First-principles data

Compound	System	Theory	Remark	Result
GaN (hexagonal, P63mc) with 2.78% Cl occupancy on the N site (1.2×10²¹ cm⁻³)	neutral dopants arranged periodically, fixed undoped r2SCAN cell, without spin-orbit interaction	HSE06 on r2SCAN geometries	not checked against measurements	Fermi velocity relative to that of the undoped band, corrected for supercell zone folding 0.97; Bloch spectral weight of the unfolded band at the Fermi level E_F 77 %; site-projected band weight on Cl (Fermi surface) 0.7 %; wavefunction weight of the undoped band on the replaced atom at k_F 1.8 %
cubic SrTiO₃ (Pm-3m) with F at 1.23% of the O positions and a dopant density of 6.2 × 10²⁰ /cm³	neutral dopants arranged periodically, fixed undoped r2SCAN cell, without spin-orbit interaction	DFT (r2SCAN)	not checked against measurements; forms that distort the whole host were lower	Fermi velocity relative to that of the undoped band, corrected for supercell zone folding 0.97; Bloch spectral weight of the unfolded band at the Fermi level E_F 98 %; site-projected band weight on F (Fermi surface) 0.0 %; wavefunction weight of the undoped band on the replaced atom at k_F 0.0 %
crystalline AlP (F-43m) containing 6.25 Cd_Al impurities per hundred Al sites (1.5×10²¹ cm⁻³)	neutral dopants arranged periodically, fixed undoped r2SCAN cell, without spin-orbit interaction	TASK on r2SCAN geometries	not checked against measurements; the mass is rough, as the band is strongly mixed	Fermi velocity relative to that of the undoped band, corrected for supercell zone folding 0.94
Al-doped Zn₂SnO₄ (P₄₁₂₂), 12.5% Al_Zn, 3.1×10²¹ cm⁻³	neutral dopants periodically arranged on sites with 6-fold oxygen coordination, undoped lattice constants from r2SCAN, SOC omitted	LAK on r2SCAN geometries	not checked against measurements	Fermi velocity relative to that of the undoped band, corrected for supercell zone folding 0.95; Bloch spectral weight of the unfolded band at the Fermi level E_F 97 %; site-projected band weight on Al (Fermi surface) 1.0 %; wavefunction weight of the undoped band on the replaced atom at k_F 2.0 %
Bi-doped β-Ga₂O₃ (C2/m, 1.67% of Ga sites substituted, 6.3×10²⁰ cm⁻³)	neutral dopants periodically arranged on sites with 6-fold oxygen coordination, undoped lattice constants from r2SCAN, SOC omitted	TASK on r2SCAN geometries	not checked against measurements	conduction band velocity normalized to the undoped band's at the level one electron per dopant would reach (corrected for the dopant array's band folding) 0.97; unfolded conduction-band spectral weight at the Fermi level expected for one electron per dopant 93 %; Bi character of the conduction band at the Fermi level corresponding to one electron per dopant 0.7 %; contribution of the replaced host atom to the conduction band before doping, at the Fermi level for one electron per dopant 0.9 %
V-substituted SnO₂ (P42/mnm, Sn-site dopant fraction x = 4.17%, N_V = 1.1×10²¹ cm⁻³)	neutral dopants arranged periodically, fixed undoped r2SCAN cell, without spin-orbit interaction	HSE06 on r2SCAN geometries	not checked against measurements	conduction band velocity normalized to the undoped band's at the level one electron per dopant would reach (corrected for the dopant array's band folding) 0.90; unfolded conduction-band spectral weight at the Fermi level expected for one electron per dopant 87 %; V character of the conduction band at the Fermi level corresponding to one electron per dopant 4.3 %; contribution of the replaced host atom to the conduction band before doping, at the Fermi level for one electron per dopant 2.3 %
MgZnO₂ (Pmc21) with Al replacing 12.5% of the Mg atoms, i.e. 2.6×10²¹ Al atoms per cm³	ordered alloy phase, periodic dopants in the neutral charge state, undoped r2SCAN lattice vectors, spin-orbit effects omitted	TASK on r2SCAN geometries	not checked against measurements	Fermi velocity relative to that of the undoped band, corrected for supercell zone folding 1.01; Bloch spectral weight of the unfolded band at the Fermi level E_F 98 %; site-projected band weight on Al (Fermi surface) 1.5 %; wavefunction weight of the undoped band on the replaced atom at k_F 0.8 %
P-4m2 InAlP₂ with 6.8×10²⁰ Si atoms/cm³ occupying 6.25% of the Al positions	ordered alloy phase, periodic dopants in the neutral charge state, undoped r2SCAN lattice vectors, spin-orbit effects omitted	HSE06 on r2SCAN geometries	not checked against measurements	Fermi velocity relative to that of the undoped band, corrected for supercell zone folding 0.95; Bloch spectral weight of the unfolded band at the Fermi level E_F 86 %; site-projected band weight on Si (Fermi surface) 5.9 %; wavefunction weight of the undoped band on the replaced atom at k_F 1.3 %
2H-stacked MoS₂ (P63/mmc) in which rhenium substitutes for 3.12% of the molybdenum atoms (impurity density 5.8×10²⁰ cm⁻³)	layered crystal in bulk form, neutral dopant superlattice, r2SCAN+rVV10 cell parameters of the undoped host, SOC excluded	LAK on r2SCAN+rVV10 geometries	not checked against measurements; the mass is rough, as the band is strongly mixed	Fermi velocity relative to that of the undoped band, corrected for supercell zone folding 0.98
P-4m2 InAlP₂ with 3.4×10²⁰ Cd atoms/cm³ occupying 3.12% of the Al positions	ordered alloy phase, periodic dopants in the neutral charge state, undoped r2SCAN lattice vectors, spin-orbit effects omitted	TASK on r2SCAN geometries	not checked against measurements	Fermi velocity relative to that of the undoped band, corrected for supercell zone folding 0.94; Bloch spectral weight of the unfolded band at the Fermi level E_F 74 %; site-projected band weight on Cd (Fermi surface) 3.4 %; wavefunction weight of the undoped band on the replaced atom at k_F 0.2 %
heavily lead-doped 4H-SiC (P6_3mc) with 1.56% carbon-site substitution (7.6×10²⁰ cm⁻³)	ordered array of neutral impurities on hexagonal (h) sites, 4 nearest-neighbor Si, pure host's r2SCAN lattice, local symmetry 3m, spin-orbit coupling neglected	TASK on r2SCAN geometries	not checked against measurements; another form is close in energy, and other methods may prefer it	conduction band velocity normalized to the undoped band's at the level one electron per dopant would reach (corrected for the dopant array's band folding) 0.98; unfolded conduction-band spectral weight at the Fermi level expected for one electron per dopant 93 %; Pb character of the conduction band at the Fermi level corresponding to one electron per dopant 3.0 %; contribution of the replaced host atom to the conduction band before doping, at the Fermi level for one electron per dopant 0.3 %
MgZnO₂ in space group Pmc2₁ with 3.12% Al substitution on the Zn sublattice, 6.6×10²⁰ cm⁻³	ordered alloy phase, periodic dopants in the neutral charge state, undoped r2SCAN lattice vectors, spin-orbit effects omitted	TASK on r2SCAN geometries	not checked against measurements	Fermi velocity relative to that of the undoped band, corrected for supercell zone folding 1; Bloch spectral weight of the unfolded band at the Fermi level E_F 99 %; site-projected band weight on Al (Fermi surface) 0.4 %; wavefunction weight of the undoped band on the replaced atom at k_F 1.1 %
tin-doped GaP (F-43m) with a dopant concentration of 3.9×10²⁰ atoms/cm³ (1.56% of the gallium replaced)	neutral dopants arranged periodically, fixed undoped r2SCAN cell, without spin-orbit interaction	TASK on r2SCAN geometries	not checked against measurements; its carriers are neither clearly free nor bound	conduction band velocity normalized to the undoped band's at the level one electron per dopant would reach (corrected for the dopant array's band folding) 0.89; unfolded conduction-band spectral weight at the Fermi level expected for one electron per dopant 65 %; Sn character of the conduction band at the Fermi level corresponding to one electron per dopant 12 %; contribution of the replaced host atom to the conduction band before doping, at the Fermi level for one electron per dopant 0.9 %
crystalline InAs (F-43m) containing 6.25 N_As impurities per hundred As sites (1.1×10²¹ cm⁻³)	periodic dopant array, charge state q = 0, cell fixed to the undoped r2SCAN+rVV10 lattice, no SOC	HSE06 on r2SCAN geometries	not checked against measurements; the doped cell is a semimetal	conduction band velocity normalized to the undoped band's at the level one electron per dopant would reach (corrected for the dopant array's band folding) 1.01; unfolded conduction-band spectral weight at the Fermi level expected for one electron per dopant 63 %; N character of the conduction band at the Fermi level corresponding to one electron per dopant 7.5 %; contribution of the replaced host atom to the conduction band before doping, at the Fermi level for one electron per dopant 3.3 %